First-principles data

[r2SCAN molecular dynamics] bare TiN(100) slab, one impact of a neutral 5 eV H atom, perpendicular impact, aimed 1.08 Å laterally from a surface N at the very top and 1.12 Å from a Ti atom 0.2 Å beneath the top, 0 K slab (remark: not checked against measurements; one trajectory, not a mean; leaves out the loss to the electrons, which may be larger): exit angle of the reflected H (from the normal) = 33 degrees, scattering angle of the reflected H (from its incident direction) = 147 degrees
[HISS] ZB indium(III) phosphide, Bi replacing In (Bi_In), N↑ − N↓ equivalent to 1 μB at q = +1 and 0 μB at q = 0 (remark: such values missed their lab check): relaxation energy (charge +1, from the geometry of charge 0) = 0.16 eV, Huang Rhys factor (charge +1, from the geometry of charge 0) = 6.5, effective phonon energy (charge +1, along the +1/0 configuration coordinate) = 23 meV, relaxation energy (charge 0, from the geometry of charge +1) = 0.17 eV, Huang Rhys factor (charge 0, from the geometry of charge +1) = 6.7, effective phonon energy (charge 0, along the +1/0 configuration coordinate) = 24 meV
[r2SCAN+rVV10] isolated slab of 4 cation layers cleaved from bulk rutile GeO2 (P42/mnm) along the (110) plane, 2 by 1 cell, each surface having taken up 2 HF for every 36 Å² (remark: not checked against measurements; sensitive to the arrangement of H): magnitude of the difference between its faces' vacuum levels = 0.00 eV, change in ionisation energy from the bare film (from the bulk band edge, mean of both faces) = -0.39 eV
[DFT-r2SCAN] Zr-doped MgZnO2 (Pmc2₁) with 3.12% of the Mg sites replaced by Zr (6.6×10²⁰ cm⁻³), ordered alloy, periodically repeated neutral dopants, lattice constants fixed at the undoped r2SCAN values, no SOC (remark: the same calculation in HSE06 missed its lab check): Fermi level above the valence band edge = 3.681 eV, rise of the absorption edge = 1.036 eV, optical effective mass of the electrons = 0.507 m_e, unscreened plasma energy = 1.90 eV